DFT results

formula & space group & theory & result \\
\hline
Ru$_6$LaGe$_3$Si & P-6m2 & r2SCAN & stiffness coefficient c$_{11}$ 314 GPa; stiffness coefficient c$_{12}$ 135 GPa; stiffness coefficient c$_{13}$ 159 GPa; stiffness coefficient c$_{33}$ 287 GPa; stiffness coefficient c$_{44}$ 111 GPa \\
ZnNi$_{12}$B$_5$ & Immm & r2SCAN & stiffness coefficient c$_{11}$ 377 GPa; stiffness coefficient c$_{12}$ 158 GPa; stiffness coefficient c$_{13}$ 176 GPa; stiffness coefficient c$_{22}$ 366 GPa; stiffness coefficient c$_{23}$ 160 GPa; stiffness coefficient c$_{33}$ 391 GPa \\
CaCrP$_2$O$_8$ & C2/m & r²SCAN+U & stiffness coefficient c$_{46}$ -9.9 GPa \\
ZnGd$_2$O$_4$ & C2/m & r2SCAN & stiffness coefficient c$_{46}$ -14.3 GPa \\